Calculated properties

At the r2SCAN with semicore states level, a Zn atom (bonded to 4 O at 1.95 to 2.01 Å) in amorphous InGaZnO₄ (defect-free, quenched sample 7) (remark: such values missed their lab check; a learned potential made the glass) shows a ⁶⁷Zn quadrupole coupling C_Q (eQV_zz/h) of 22.1 MHz.
At the r2SCAN + Boltzmann transport level, CaNi2Si (P63/mmc) (remark: this method missed its lab check) shows an electron mean free path λ along a at 295 K, from the ρλ product and the phonon-limited resistivity of 8.84 nm, an electron mean free path λ along c at 295 K, from the ρλ product and the phonon-limited resistivity of 7.49 nm, a current-weighted electron mean free path along the a axis at 295 K of 9.31 nm and a current-weighted average electronic mean free path in the c direction at 295 K of 9.57 nm.
According to r2SCAN+rVV10, butylamine adsorbed on methylated a-SiO₂ (SiOCH model) with 2.8 Si-CH₃ and 1.4 OH per nm² (1.45 nm² cell) (remark: not checked against measurements; one patch of a glass that a learned potential made; the slab may have a lower form) has an energy change on adsorption of the intact molecule (negative if bound) of -1.05 eV.
At the r2SCAN+rVV10 level, antipolar orthorhombic (Pbca) HfO2 with Ce on 12.5% of the cation sites, with the dopants clustered on neighbouring sites (stress-free, Hf28Ce4O64 cell) shows a V/N_cation of 33.88 Å³.
According to r2SCAN+rVV10, the ZrS₂-on-GaSe bilayer (parallel, AbbA BcA → AbbA CaB sliding) (sites lettered from the bottom, anions in capitals, strained to a common lattice) (remark: not checked against measurements; the shear stress is rough) has a peak interlayer shear stress (out of AbbA BcA stacking) of 336 MPa.
At the r2SCAN ΔSCF level, an added O atom (bonded to 4 Ti at 1.91 to 2.00 Å; 2.6 Å into the electrode from the electrode's outer plane that the polarization points towards) at interstitial O (2.6 Å into the electrode from the electrode's outer plane that the polarization points towards) in a stack of TiN(111)–orthorhombic Hf₀.₅Zr₀.₅O₂–TiN(111) sandwich structure with its oxygen content raised by 5.6 atoms/nm² (remark: atoms' shifts narrowly missed their lab check; one small model of the interface; the oxide has a head-to-head domain wall; the shift's zero is unsure by a few tenths of an eV; includes this model's interface dipole) shows a core-level O 1s binding-energy shift (relative to the mean line 3 to 5.5 Å from the metal in the orthorhombic Hf0.5Zr0.5O2 without the defect) of -1.57 eV.
At the RPBE//rev-vdW-DF2 level, the reaction MoH2Cp2* → MoHCp2* + H* on Si-terminated Mo3Si(110) (remark: this method puts whole depositions too far uphill) shows a ΔE of reaction with adsorbates at infinite separation of -0.06 eV.
According to r²SCAN, the complex formed by substitutional F on the O site and the H interstitial (F_O–Hᵢ) in m-hafnium oxide (on the O site with 3 Hf neighbours at a mean 2.08 Å, net spin 1 μB at charge +1 and 0 μB at charge 0, in a metastable form at charge 0) (remark: one charge is never the lowest (negative U); the host also self-traps holes; such energies were too low in their lab check) has a classical (Franck-Condon) emission energy for radiative hole capture at charge 0 of 4.05 eV.
According to PBEsol on HSE06 geometries, the complex formed by substitutional P on the Si site and a Si vacancy defect (P_Si–Vac_Si) in 4H-silicon carbide (4H polytype, charge -1, spin 1, on the hexagonal site of Si and the quasi-cubic site of Si, about Cs symmetry, nucleus: Si with 4 C at 1.83 to 1.92 Å, 1.83 Å from the atom with the most spin, mean of 2 alike) (remark: the isotropic part lacks core polarization) has an isotropic ²⁹Si hyperfine parameter A_iso of 8.88 MHz and an A_dip(²⁹Si) (A∥ = A_iso + 2A_dip) of -0.73 MHz.
At the r2SCAN+rVV10//rev-vdW-DF2 level, RuO₄(g) = Ru(s) + 2 O₂(g) (remark: this method missed its lab check, putting depositions too far uphill) shows an E_elec(products) − E_elec(reactants) of 2.75 eV, a reaction free energy at 200 °C with each gas at 1 bar of 1.97 eV, a reaction free energy at 300 °C with each gas at 1 bar of 1.81 eV and a reaction free energy at 400 °C with each gas at 1 bar of 1.65 eV.
At the HSE06+D3(BJ)//r2SCAN+rVV10 level, a 4-atom Cu cluster on β-Si3N4(0001) with 6.0 Si-H and 6.0 NH per nm² (lowest form found, unreacted with the surface) (remark: the same calculation in r2SCAN+rVV10 missed its lab check; rests on an intact structure that is metastable against reacting with the surface) shows an E_b/n relative to isolated adatoms (positive = attractive) of 1.21 eV, a per-atom atomization energy of the supported cluster, to free atoms and the bare surface of 1.81 eV and an E_frag (2 + 2 atoms, fragments adsorbed) of 0.51 eV.
At the CCSD(T)//ωB97X-D3(BJ) level, the reaction Ru(CO)₂(N₂)(g) + e⁻ → Ru(CO)(N₂)⁻(g) + CO⁺(g) + e⁻ (remark: not checked against measurements) shows a thermodynamic threshold (T = 0 K) of 14.41 eV.